## Cr1 H5 Rb2 [P4/mmm], cadmium substituting for chromium, 1 in 4
r²SCAN results
remark: not the ground state
calculated gap between filled and empty levels: 0.933 eV

## Se10 Sn4 Zr1 [P-3m1], neutral tin-site vacancy (site 2 of 2), 45-atom cell
HSE06+D3(BJ) results
remark: doubtful: the cell's symmetry or starting geometry may have kept it from a lower structure
calculated gap between filled and empty levels: 0.000 eV
net spin moment of the cell: 0.500 μB
largest spin moment on one atom: 0.131 μB

## titanium dibromide (TiBr2) [C2/m], neutral titanium self-interstitial, 36-atom cell
HSE06+D3(BJ) results
remark: doubtful
calculated gap between filled and empty levels: 0.955 eV

## ScAuOSe [P21], neutral Au vacancy (2-fold site), 32-atom cell
r²SCAN results
calculated gap between filled and empty levels: 0.000 eV

## ordered In0.5Ga0.5As0.25Sb0.75 [P3m1], silicon substituting for arsenic, 1 in 4
HSE06 results
calculated gap between filled and empty levels: 0.000 eV

## PdSe2 [Pa-3], Ta substituting for Pd, 1 in 8
PBEsol results
calculated gap between filled and empty levels: 0.000 eV

## B1 indium(III) nitride, silver substituting for indium, 1 in 16
HSE06 results
calculated gap between filled and empty levels: 0.000 eV

## C2 La1 Rh1 [P41], neutral rhodium self-interstitial, 32-atom cell
r²SCAN+rVV10+SOC results
calculated gap between filled and empty levels: 0.000 eV

## Al1 Na1 P2 S6 [Fdd2], neutral aluminum-on-sodium antisite, 40-atom cell
DD-RSH-CAM results
calculated gap between filled and empty levels: 2.492 eV

## scheelite-type calcium molybdate, rhodium substituting for calcium, 1 in 8
PBEsol results
calculated gap between filled and empty levels: 0.577 eV

## Ga1 Mg1 N3 Sn1 [Cc], neutral gallium-site vacancy, 36-atom cell
PBEsol results
calculated gap between filled and empty levels: 0.175 eV

## Cl6 Fr2 Na1 Tl1 [Fm-3m], bromine substituting for chlorine, 16.7% Br
PBEsol results
calculated gap between filled and empty levels: 1.563 eV

## ordered In0.5Ga1.5NAs [R3m], oxygen substituting for nitrogen (next to 4 Ga), 25% O
HSE12 results
calculated gap between filled and empty levels: 0.000 eV

## ordered YSc2.5Ga0.5N4 [C222], neutral nitrogen self-interstitial, 32-atom cell
HSE06 results
calculated gap between filled and empty levels: 1.044 eV
net spin moment of the cell: 1 μB
largest spin moment on one atom: 0.300 μB

## laitakarite (Bi4Se3), rhodium substituting for bismuth (6-fold site), 1 in 16
optPBE-vdW results
calculated gap between filled and empty levels: 0.000 eV

## wolframite-type GaTaO4 [P2/c], Re substituting for Ta, 1 in 4
r²SCANh results
calculated gap between filled and empty levels: 1.545 eV
net spin moment of the cell: 2 μB
largest spin moment on one atom: 1.050 μB